Calculated properties

one Y atom on suspended single-layer h-BN with a 21.8° tilt GB made of 5-7 rings, N-N bonded
functional: RPBE on r2SCAN+rVV10 geometries
remark: not checked against measurements; a trap on the path costs more to leave; from below, a trap on the path costs more to leave; the highest hop lies on one face, not in the crossing
penetration barrier from above, relative to the landing site: 0.50 eV
ΔE‡ for upward passage through the sheet, relative to the landing site on the lower face: 0.94 eV

AlN, beryllium incorporated on the aluminum sublattice next to an interstitial hydrogen atom (Be$_\text{Al}$–H$_\text{i}$), charge-state-specific ground-state geometry
functional: HSE06
remark: not checked against measurements
change in defect formation energy at -1.5% volumetric strain under hydrostatic deformation, charge state 0: -2 meV
change in defect formation energy at +1.5% volumetric strain under hydrostatic deformation, charge state 0: -2 meV
strain-induced shift in formation energy under -2% in-plane biaxial strain on (001), charge state q = 0: -222 meV
strain-induced shift in formation energy under +2% in-plane biaxial strain on (001), charge state q = 0: 184 meV
change in defect formation energy at -1% strain under uniaxial stress along [100] for charge state 0, most favorable orientation: -37 meV
change in defect formation energy at +1% strain under uniaxial stress along [100] for charge state 0, most favorable orientation: 35 meV

the reaction MoF6* + Zn* → MoF5* + ZnF* on Mo(110) precovered with 14.3 Zn per nm², 1.12 nm² cell
functional: rev-vdW-DF2
remark: the barrier may be too low, as DFT didn't follow the whole path; DFT didn't follow the whole path
Mo-F bond length in the transition state (breaking bond): 2.62 angstrom
length of the forming F-Zn bond in the transition state: 2.11 angstrom
rigid-slab imaginary frequency at the first-order saddle point, given as a positive number: 86 cm^-1
net adsorbate charge at the transition state from Bader analysis: -1.27 e
change in forward activation energy on including zero-point energy: 0.00 eV

gaseous MnBr(CO)2, name: bromodicarbonylmanganese
functional: binary-encounter-Bethe (BEB) theory on G0W0 levels//ωB97X-D3(BJ)
remark: not checked against measurements
total electron-impact ionization cross section at the peak: 14.1 Å²
peak position of the electron-impact ionization cross section: 82 eV